DFT results

Co5Ru [P-3m1, trigonal], (0001) biaxial strain, ε = -2.4% | GGA-PBE | relative change in the (0001) interplanar spacing 1.534 %
CuPb3Zr5 [P6_3/mcm, hexagonal], (0001) biaxial strain, ε = -1% | GGA-PBE | relative change in the (0001) interplanar spacing 0.555 %
paraelectric lithium niobate [R-3c, rhombohedral], (0001) biaxial strain, ε = +1.5% | LDA | relative change in the (0001) interplanar spacing -1.126 %
2H-SSeW [P6_3mc, hexagonal], (0001) biaxial strain, ε = +2% | r²SCAN+D3(BJ) | relative change in the (0001) interplanar spacing -0.751 %